crystal	symmetry	system	method	remark	result
a-GeSe2	-	one CO molecule, most stable site in a single supercell, center 3.41 Å from the nearest unperturbed host atom, shortest guest–host distance d(C–Se) = 3.16 Å, static	r2SCAN+rVV10	a learned potential made the glass	QTAIM charge of the molecule -0.05 e; bond distance within the molecule 1.137 Å; largest atomic displacement u_max (glass atoms only) 0.19 Å; strain energy E_strain of the host glass 0.02 eV
4H-SiC	P63mc	Pd on Si's site, 4H polytype, charge 0, spin 1, on the hexagonal site of Si, about Cs symmetry, nucleus: C with 4 Si at 1.88 to 1.89 Å, 4.76 Å from the atom with the most spin, mean of 3 alike	r2SCAN on HSE06 geometries	the ground state is unsure; in a test radical the isotropic part was over 25% off the all-electron value	¹³C isotropic hyperfine parameter a_iso 8.39 MHz; b(¹³C) (where A∥ = a + 2b) 1.53 MHz
W/o-Hf0.5Zr0.5O2/W stack in short circuit ((001)-oriented Pca2_1 film, (110)-oriented metal)	-	8 cation planes thick, ordered alloy, bcc W strained to fit the film, single domain, polarization counted from cubic fluorite, with Sn in place of all the outermost cations at its top interface, polarized toward the top interface	PBEsol on r2SCAN+rVV10 geometries	not checked against measurements; an interface reacted	change in electron barrier height at the top interface relative to the stoichiometric interface 0.43 eV
amorphous gallium-zinc oxide (1:2 Ga:Zn)	-	O atom (bonded to 4 Zn; 3.20 Å from the defect) at interstitial H (charge +1; as a hydroxyl; nearest metals Ga at 2.5 Å, Zn at 2.5 Å, Zn at 2.8 Å, Ga at 3.0 Å and Zn at 3.3 Å)	r²SCAN	not checked against measurements; a learned potential made the glass; includes a lasting rearrangement of the glass; without the cell's charged background, about 0.2 eV higher per unit of positive charge; with the core hole its sign may differ	initial-state chemical shift of the O 1s binding energy from its mean in the defect-free film 0.26 eV; initial-state contribution to the O 1s binding energy shift, referenced to the same atom with no defect present 0.06 eV
amorphous HfO2 with 6.7 OH per nm², then modified (OH replaced by Cl: 3.3 per nm²)	-	recoil ejection of Hf from the surface, kick along the outward normal to the Hf atom, which has 5 Hf-O and 2 Hf-Cl bonds to the surface and lies 3.39 Å below the highest atom, 1.19 nm² cell at 0 K	r2SCAN molecular dynamics	not checked against measurements; a learned potential made the glass	outward E_kin of HfCl2(OH)2 after escape (estimate for 21.11 eV recoil) 3.72 eV; outward E_kin of HfCl2(OH)2 after escape (estimate for 25.46 eV recoil) 5.74 eV; outward E_kin of HfClO(OH) after escape (estimate for 34.21 eV recoil) 10.11 eV
β-Si3N4	-	complex formed by antisite Si on the N sublattice and a B-for-Si substitution, N site, CN = 3 (Si), d_avg = 1.74 Å, M = 1 μB (q = -1), 0 μB (q = -2), metastable at q = -1	HSE	one charge is never the lowest (negative U); the same atoms are lower as another defect	ΔQ in the one-dimensional configuration coordinate diagram (-1/-2) 2.71 amu^½ Å; maximum atomic displacement between charge states -1 and -2 0.44 Å
IrAl3	No. 194	Na3As-type, (0001)[-12-10] shear, other stress components relaxed	RPBE	not checked against measurements; in r2SCAN an instability sets in before the peak	engineering shear strain γ_m corresponding to the stress maximum 28 %
TaC	No. 225	Be-for-C substitution	r²SCAN	not checked against measurements	solution energy of Be relative to bulk Be and diamond 1.96 eV
H2* splitting into 2 H* on Ir(211) precovered with 2.2 MeCp per nm²	-	simulation cell of 1.82 nm² in the surface plane	harmonic transition-state theory on optB88-vdW//rev-vdW-DF2	the same calculation in rev-vdW-DF2 missed its lab check on clean surfaces' barriers; the barrier may be too high, as the path starts above the reactants' lowest state; the saddle is mainly another motion than the bond's breaking	log10 of the reverse rate constant in s⁻¹ at 300 °C, per site at unit coverages -0.1; log10(reaction probability per collision from the gas) at 300 °C, site blocking by the layer ignored -3.7
clean β-Mo2N(001) slab	-	ordered monolayer of the thiol C8H18S (R-SH → RS* + ½ H2, R = octyl), 3.69 molecules per square nanometre, with 2 in the computational cell	r2SCAN+rVV10 on rev-vdW-DF2 geometries	not checked against measurements; r2SCAN+rVV10's magnetism here may be an artefact; the uncoated surface has a lower, rebuilt form	grafting energy per molecule from the vapour onto the ungrafted surface (favourable when negative) -2.90 eV
Au	No. 225	gold interstitial at an edge dislocation with Burgers vector b = 1/2⟨110⟩, slip vector 1/2⟨110⟩ on (111), line sense along ⟨112⟩, one defect per 10.0 Å of dislocation length	GGA-PBEsol	the same calculation in r2SCAN missed its lab check in other metals; may not be converged with the cell's size	defect–dislocation interaction energy, with attraction counted as positive 2.19 eV
gaseous Ru(acac)(CO)	-	name: (acetylacetonato)(carbonyl)ruthenium	G0W0@ωB97X-D3(BJ)//ωB97X-D3(BJ)	not checked against measurements	binding energy of occupied level 19, counted from the highest, with levels of like energy grouped 17.6 eV; binding energy of occupied level 20, counted from the highest, with levels of like energy grouped 18.2 eV; binding energy of occupied level 21, counted from the highest, with levels of like energy grouped 19.4 eV; binding energy of occupied level 22, counted from the highest, with levels of like energy grouped 22.7 eV; binding energy of occupied level 23, counted from the highest, with levels of like energy grouped 24.0 eV; binding energy of occupied level 24, counted from the highest, with levels of like energy grouped 24.7 eV
amorphous InGaZnO4	-	In atom (neighbours O at 2.09, 2.15, 2.18, 2.20, 2.23 and 2.30 Å; nearest metal Ga at 3.01 Å; 2.77 Å from the defect) at interstitial H (charge +1; as a hydroxyl; nearest metals Ga at 2.5 Å, Ga at 2.5 Å, In at 2.8 Å, In at 2.8 Å and Ga at 3.2 Å)	HSE06 on r2SCAN geometries	such values missed their lab check, which had only other elements; a learned potential made the glass; includes a lasting rearrangement of the glass; the sign means little, as η is near 1	QCC C_Q for In-115 -118 MHz; η (EFG) 0.97
WN	No. 221	Cr-for-W substitution, rich limits from the elemental reference phases or the onset of spontaneous vacancy formation, neglecting secondary compound phases	PBEsol on r2SCAN geometries	not checked against measurements	dissolution energy of Cr from bulk Cr (W-rich) 0.54 eV; dissolution energy of Cr from bulk Cr (N-rich) -0.56 eV
monoclinic ZrO2	-	Be-for-Zr substitution, charge -1, spin 1/2, about C1 symmetry, nucleus: O with 3 Zr at 2.06 to 2.12 Å, 2.86 Å from the atom with the most spin	HSE	this charge is never the stable one	isotropic ¹⁷O hyperfine constant A_iso -3.85 MHz; anisotropic ¹⁷O hyperfine coupling constant b (A∥ = a + 2b) -2.25 MHz; oxygen-17 quadrupole coupling constant (QCC) -0.82 MHz; quadrupole asymmetry parameter 0.89; Voronoi atomic spin population ρ 0.010 electrons; PAW-sphere s spin population of the atom 0.001 electrons
amorphous mixed oxide of indium, gallium and zinc in the atomic proportions 10:1:1	-	O atom (bonded to 1 In, 1 Ga and 1 Zn; 3.82 Å from the defect) at an O vacancy with one H 2.3 Å away (charge -1; as H on metal; the missing O was bonded to 3 In; the metals nearest to the vacant site are In at 1.5 Å, In at 1.9 Å, In at 2.3 Å, In at 3.1 Å and In at 3.5 Å)	r²SCAN	not checked against measurements; a learned potential made the glass; it may ionize in a larger cell; metals trap two of the electrons, and in HSE06 such forms are almost never as stable as charge +1; without the cell's charged background, about 0.2 eV higher per unit of positive charge; with the core hole its sign may differ	initial-state chemical shift of the O 1s binding energy from its mean in the defect-free film 0.57 eV; initial-state contribution to the O 1s binding energy shift, referenced to the same atom with no defect present 0.17 eV
Cr atom adsorbed on the surface of a freestanding 1T-HfS2 monolayer	-	-	r2SCAN+rVV10	not checked against measurements	zero-charge defect formation energy, bcc chromium metal reservoir 1.34 eV
In_P near the interface of pseudomorphic In0.5Ga0.5As on InP(001)	-	depth 8.1 Å in InP from interface 1, 4 In nearest neighbours	TASK	one site in one model; the same calculation in HSE06 missed its lab check	defect transition level (+1/0) above E_V of In0.5Ga0.5As 0.08 eV; defect transition level (0/-1) above E_V of In0.5Ga0.5As 0.43 eV
homogeneous gas reaction in which ReCl5 and SiH2I2 swap ligands to yield ReCl4I and SiH2ClI	-	-	transition-state theory with Eckart tunneling on r2SCAN-D4//ωB97X-D3(BJ) (ωB97X-V for some structures)	not checked against measurements; strong spin-orbit coupling is left out	log10 k at 100 °C (high-pressure limit, k in cm³ molecule⁻¹ s⁻¹) -21.7; log10 k at 200 °C (high-pressure limit, k in cm³ molecule⁻¹ s⁻¹) -20.3; log10 k at 300 °C (high-pressure limit, k in cm³ molecule⁻¹ s⁻¹) -19.4; log10 k at 400 °C (high-pressure limit, k in cm³ molecule⁻¹ s⁻¹) -18.7
a shorted capacitor of tetragonal (P4mm) KNbO3 (001) between VN(001) electrodes	-	16 cation planes thick, ending in NbO2 below and KO above, rock-salt VN strained to fit the film, started as one domain, polarized away from the top interface	LDA on r2SCAN+rVV10 geometries	the same calculation in HSE06 missed its lab check; sensitive to the k-mesh; carriers spilled into the film in r2SCAN+rVV10, so barriers and fields reflect a pinned band edge, not the interface	electron SBH at the interface on the tail side of the polarization vector -0.52 eV; conduction-band offset from the electrode Fermi level (P toward the interface) -0.31 eV; p-type Schottky barrier with polarisation pointing away from the interface 2.05 eV; hole barrier height for polarization directed toward the interface 1.83 eV
bare amorphous Al2O3 surface	-	ligand transfer O* + NbCl5 → O-NbCl4* + Cl*, which hands Cl to a top Al atom (originally bonded to 3 O), lateral cell area of 1.11 nm²	transition-state theory on ωB97M-V//r2SCAN+rVV10	not checked against measurements; a higher saddle may lie on the way; a ligand has nearly transferred in the adsorbed state; one patch of a glass that a learned potential made	log10 of the kinetic constant in s⁻¹ for the adsorbed molecule passing over the barrier at 150 °C 2.9; log10 of the kinetic constant in s⁻¹ for the adsorbed molecule passing over the barrier at 250 °C 4.7; log10 of the kinetic constant in s⁻¹ for the adsorbed molecule passing over the barrier at 350 °C 5.9
B-O bond-breaking reaction in wet etching of borosilicate glass (modeled as a B(OH)2-OSi(OH)3 cluster) by aqueous H3PO4	-	4 added explicit waters, c(etchant) = 1 mol/L, along the associative path	r2SCAN-D4/SMD//B3LYP-D4	this method missed its lab check; the change with temperature is unreliable	log10 of the reaction rate per bond in 1/s from the Eyring equation at 80 °C with 1 M etchant 4.2; log10 of the reaction rate per bond in 1/s from the Eyring equation at 160 °C with 1 M etchant 3.8
reaction Rh(EtCp)(chd)* + O* → Rh(cyclo[C(CHCH3)CHCHCHCH])(chd)* + OH* on Rh(100)	-	chd: 1,3-cyclohexadiene	r2SCAN+rVV10//rev-vdW-DF2	this method puts whole depositions too far uphill; a bond is so stretched that an adsorbate may be little more than its pieces; an adsorbate's ring lies on the surface, and has nearly left its metal	energy of reaction with all species adsorbed separately -3.56 eV
amorphous Ta2O5 surface with an OH density of 4.7 nm⁻²	-	reaction O-H* + Zr(NEtMe)4 → O-Zr(NEtMe)3* + HNEtMe (first ligand exchange), 1.27 nm² slab cell	r2SCAN+rVV10	not checked against measurements; one patch of a glass that a learned potential made	energy change on going from the separated reactants to the separated products -1.73 eV; energy change from the separated reactants to the separated products, at the energetically preferred site found -2.36 eV; reaction energy to the adsorbed product state, referenced to the separated reactants, before desorption -2.85 eV; desorption energy of the volatile product 1.12 eV